Simulation summary

[harmonic transition-state theory on RPBE//rev-vdW-DF2] reaction HI* + O* → OH* + I* on Si-terminated HfSi(210) (axes b < c < a): log₁₀(k1/s⁻¹), forward step, per site with θ = 1 for each adsorbed reactant, T = 200 °C = 9.2, log₁₀(k1/s⁻¹), forward step, per site with θ = 1 for each adsorbed reactant, T = 300 °C = 9.9, log₁₀(k1/s⁻¹), forward step, per site with θ = 1 for each adsorbed reactant, T = 400 °C = 10.3, base-10 logarithm of the per-site reverse rate constant in s⁻¹ at 300 °C and unit coverages = 2.4
[ωB97M-V/SMD//B3LYP-D4] aqueous reaction H3PO4 + Al(OH)2(NHAlF(OH)(H2O))(H2O) → P(O)(OH)2(OAlF(OH)(H2O)) + Al(OH)2(NH2)(H2O), purely implicit solvation in pure water, undissociated molecules at 1 M (remark: checked against only a few measurements): reaction Gibbs energy ΔrG at 25 °C = -69.2 kJ mol⁻¹, electronic reaction energy = -68.9 kJ mol⁻¹
[PBEsol on HSE06 geometries] monoclinic ZrO2 (P21/c, No. 14), nitrogen–strontium defect pair (NO–SrZr), charge +2, spin 1/2, on the O site with 3 Zr at a mean 2.09 Å, about C1 symmetry, nucleus: Zr with 7 O at 2.01 to 2.35 Å, 3.15 Å from the atom with the most spin (remark: the isotropic part lacks core polarization): ⁹¹Zr anisotropic hyperfine coupling constant b (A∥ = a + 2b) = -2.72 MHz
[HSE06 ΔSCF] model of the nitrided SiO2–4H-SiC(11-20) interface, Si atom (bonded to 1 H at 1.78 Å and 4 C at 1.90 to 1.95 Å; bonded to the added H; 6.8 Å into the 4H-SiC from the interface) at interstitial H (charge -1; 6.8 Å into the 4H-SiC from the interface) in a stack (remark: atoms' shifts narrowly missed their lab check; one small model of the interface; the frozen core made Si's shifts 12% too large in test molecules): Si 2p core-level shift relative to the mean binding energy inside defect-free 4H-SiC = -0.55 eV
[r²SCAN with HSE06 band edges] sphalerite (ZnS), zinc-site platinum (PtZn), atoms exchanged with reservoirs of the pure elements (remark: not checked against measurements): formation energy with the Fermi level at midgap = 3.19 eV, energetically most favorable charge state, Fermi level halfway between VBM and CBM = 0.00 e
[HSE06 hybrid DFT] Si vacancy with added H near the interface of pseudomorphic Si0.75Ge0.25 on Si(001), 3.4 Å from interface 1 on the Si0.75Ge0.25 side (remark: one site in one model; one charge is only metastable; this method missed its lab check): E(+1/0) − EV, with EV of Si0.75Ge0.25 = -0.05 eV, E(-1/-2) − EV, with EV of Si0.75Ge0.25 = 1.23 eV
[ωB97M-V with measured sublimation enthalpies] reaction Cu(acac)2(g) + N2H4(g) → Cu(s) + 4/3 Hacac(g) + 2/3 CH3CCH(g) + 2/3 CH2CO(g) + NHNH(g) + 2/3 H2O(g), Hacac: acetylacetone (enol), acac: acetylacetonate (remark: this method missed its lab check): enthalpy change of the reaction at 298 K = 2.29 eV
[PBE0-D3(BJ)/SMD//B3LYP-D4] hydrolysis of the Ge–O bond of Ge(OH)3-OSiH3 (a cluster model of SiGe oxide) in aqueous solution, 1 extra explicit H2O, pure water, associative mechanism (remark: this method missed its lab check): free energy of activation ΔG_act (25 °C, max. rise from reactants or any prior minimum) = 76.6 kJ mol⁻¹, log10 of the pseudo-first-order Eyring rate constant per bond in s⁻¹ at 25 °C in pure water = -0.6
[rev-vdW-DF2] Ir_Ti defect 5.1 Å beneath the Si/Ti-terminated (0001) surface of Ti5Si3: signed vertical distance of Ir above the clean slab's top atoms = -5.10 angstrom, off-centre displacement of the iridium atom = 0.19 angstrom, Ir–Si nearest-neighbour distance = 2.50 angstrom, Ir–Ti nearest-neighbour distance = 3.03 angstrom, Bader charge on Ir = -1.42 e, maximum host-atom displacement Δr_max = 0.14 angstrom
[PW6B95-D3(BJ)//ωB97X-D3(BJ)] product complex of the gas-phase reaction CoCp2 + SiCl(OSiH3)3 → CoCpCl + Si(OSiH3)3(cyclo[CHCHCHCHCH]), doublet; second reactant: a molecular model of a chloride; surface modeled: silica (remark: not checked against measurements): enthalpy at 298 K with respect to the infinitely separated reactants = 56.0 kJ mol⁻¹
[HSE06 (partly with r²SCAN force constants) + T-matrix] ZnInGaO4 (R3m), Gd on Zn's site, ordered model, charge +1 (remark: not checked against measurements; the defect's scattering is probably a little low; a charged defect's resonance can depend on the cell's size; the real, disordered material conducts heat much less well): frequency of the lowest phonon-scattering resonance, sharp or broad, determined from scattering phase shifts = 2.3 THz
[r²SCAN+rVV10] MoCl5/H:4H-SiC(0001), with each top-layer Si bonded to a single H, non-dissociative adsorption, θ = 1.02 nm⁻² (remark: the gap nearly closes, so it's sensitive to the cell and method): shortest nonbonded Cl···H distance between adsorbate Cl and surface H = 2.94 angstrom, maximum adsorption-induced Mo–Cl bond length change = 0.004 angstrom